Crystal	Method	Remark	Log10 of the forward rate constant in s⁻¹ (200 °C)	Log10 of the forward rate constant in s⁻¹ (300 °C)	Log10 of the forward rate constant in s⁻¹ (400 °C)	Log10 of the backward rate constant in s⁻¹ (300 °C, per site at unit coverages)
elementary step Al(CH3)F2* + * → AlF2* + CH3* on Mo(110)	harmonic transition-state theory on optB88-vdW//rev-vdW-DF2	the same calculation in rev-vdW-DF2 missed its lab check on barriers; no saddle, as the path falls straight to the products	8.8	9.3	9.6	7.8